First-principles data

DFT-PBEsol predicts that C₂Cr₄PZn in No. 187 has a lattice constant a of 2.860 Å, a lattice constant c of 11.77 Å, a density of 6.535 g/cm³, a mean distance to the nearest neighbour of 2.086 Å and a shortest distance between two atoms of 1.915 Å. MS1 gives Se substituting for S (site 1 of 4) in TiMo2TaS8 in P-6m2 (4.17% Se) a density of states within about 0.4 eV of the Fermi level of 0.286 states/eV per atom. DFT (r2SCAN) predicts that the (112̄0) surface plane of AsCTi₂ in No. 166 (t_film = 6.3 Å) has a surface energy of 1.93 J/m². DFT (r2SCAN) gives LaY5Sb6 in C2/m an energy of formation of -1.43 eV per atom. DFT-PBEsol gives the (112̄0) surface plane of AlMnPt in No. 194 (t_film = 6.4 Å) a mean distance to the nearest neighbour of 2.530 Å, a distance between the film's outermost nuclei of 4.535 Å and a shortest distance between two atoms of 2.416 Å. DFT-PBEsol predicts that Be₂LiNaP₂ in No. 164 has a lattice constant a of 3.642 Å, a lattice constant c of 7.910 Å, a density of 2.009 g/cm³, a mean distance to the nearest neighbour of 2.358 Å and a shortest distance between two atoms of 2.104 Å. DFT-PBEsol gives Re replacing Ti (Re_Ti) in ilmenite-type zinc metatitanate in No. 148 (substituted fraction x = 1/8) a net spin moment of the cell of 3 μB. DFT-PBEsol predicts that Sn replacing P (Sn_P) (next to 2 Nb and 4 Ta) in AsNbPTa in No. 1 (substituted fraction x = 1/12) has a substitution energy of 3.25 eV. HSE12 gives the (110) surface of K2YO6I in Fm-3m (5.8 Å film) a computed smallest direct gap of 4.237 eV. DFT (r2SCAN) gives neutral antisite Ru on the Hf sublattice (Ru_Hf) (8-fold site) in FeHf₃Ru₄ in No. 123 (32-atom simulation cell) a density of states within about 0.4 eV of the Fermi level of 0.427 states/eV per atom, a spin polarisation near the Fermi level of 9.74 %, a net spin moment of the cell of 18.79 μB and a largest spin moment on one atom of 3.491 μB. rVV10 gives a two-dimensional crystal of CrITe₂ in No. 12 (thickness of 2 layers) a cleavage energy of 0.39 J/m². hybrid DFT (HSE06) gives the (001) surface of CsAuSe3 in C2/c (10.6 Å film) an electron affinity of 3.05 eV. vdW-DF2 predicts that a two-dimensional crystal of Hf₂Se₆Ta has a density of states within about 0.4 eV of the Fermi level of 0.403 states/eV per atom. PET-OMat-S (machine-learned potential) gives neutral interstitial H (Hᵢ) in PbS₄Tl₂Zr in No. 15 (32-atom supercell, referenced to the pure elements) a defect formation energy of 0.89 eV. DFT-PBEsol predicts that Co₄Ga₃Ge in No. 123 has a transverse speed of sound in a polycrystal of 2.598 km/s and an elastic Debye temperature of 384.6 K. PET-OMAD-S+D3(BJ) (machine-learned potential) gives Ca2In2S5 in P-3m1 an elastic constant C44 of 7.89 GPa and a Poisson's ratio (Hill average) of 0.376. DFT (LDA) predicts that the (0001) surface of Cu3Si in P63/mmc (4.1 Å film) (remark: doubtful) has a density of states within about 0.2 eV of the Fermi level of 0.413 states/eV per atom. DFT (r2SCAN) predicts that AlFeGa in No. 107 (remark: doubtful: the gap is so narrow that the bands may be inverted) has a mean electron mass of 1.72 electron masses. DFT (r2SCAN) gives the (100) surface plane of Pb₄SnTe₅ in No. 139 (t_film = 9.1 Å) a mean distance to the nearest neighbour of 3.045 Å, a distance between the film's outermost nuclei of 7.234 Å and a shortest distance between two atoms of 2.997 Å. DFT (r2SCAN) gives a neutral Al vacancy (site 1 of 3) in InGa3Al4As8 in C2 (32-atom cell) a computed widest gap near the Fermi level of 0.882 eV and a computed gap between filled and empty levels of 0.000 eV. DFT-PBEsol predicts that the (101) surface plane of Al₅CuRu₄ in No. 123 (t_film = 11.8 Å) has a density of states within about 0.2 eV of the Fermi level of 0.690 states/eV per atom. DFT-PBEsol predicts that a neutral La-site vacancy (V_La) (20-fold site) in Ag₂Al₇La₃ in No. 166 (48-atom simulation cell) has a density of states within about 0.4 eV of the Fermi level of 0.451 states/eV per atom. MS-B86bl predicts that the (100) surface plane of CaNiRhSi₂ in No. 119 (t_film = 5.9 Å) (remark: doubtful: it includes the strain energy of another functional's geometry) has a surface energy of 1.47 J/m². PET-OMAD-S (machine-learned potential) gives Au₃Ba₂Ge in No. 25 a shear modulus (Hill average) of 18.02 GPa, a Young's modulus (Hill average) of 48.22 GPa and a Poisson's ratio (Hill average) of 0.338. r2SCAN+rVV10 predicts that Se replacing O (Se_O) (site 1 of 2) in Rh2O3(II)-type ferric oxide (substituted fraction x = 1/24) has a largest spin moment on one atom of 4.057 μB. hybrid DFT (HSE06) gives AlLiPdZr in No. 216 a computed widest gap near the Fermi level of 1.086 eV and a computed gap between filled and empty levels of 1.086 eV. r2SCAN+D3(BJ) predicts that Bi₆S₅SeTe₃ in No. 8 has a hole mass (harmonic mean over directions) of 0.871 m_e and an energy of mixing from Bi2Se2Te and Bi2S2Te in the R-3m structure of 0.507 meV/atom. DFT (r2SCAN) gives the (110) surface of Zr2Cu in I4/mmm (9.0 Å film) a mean distance to the nearest neighbour of 2.746 Å, a distance between the film's outermost nuclei of 6.675 Å and a shortest distance between two atoms of 2.732 Å. vdW-DF-C09 gives a neutral Se-site vacancy (V_Se) (site 4 of 7) in Pt₄SSe₇ in No. 156 (36-atom simulation cell) a density of states within about 0.4 eV of the Fermi level of 0.253 states/eV per atom. DFT (r2SCAN) gives the (101̄0) surface plane of Cu₅Mg in No. 155 (t_film = 3.9 Å) a work function of 3.94 eV. DFT (LDA) predicts that the neutral Te self-interstitial (Teᵢ) in Cd₃Se₂Te₂Zn in No. 25 (32-atom supercell, referenced to the pure elements) (remark: doubtful: it includes the strain energy of another functional's geometry) has a defect formation energy of 0.88 eV. WC gives Sc replacing Zr (Sc_Zr) in AgF₁₁FeZr₂ in No. 12 (substituted fraction x = 1/4) (remark: doubtful: it includes the strain energy of another functional's geometry) a substitution energy of -0.44 eV.